When BaSr (No. 164) is calculated with r²SCAN, the heat of formation is 0.03 eV atom⁻¹.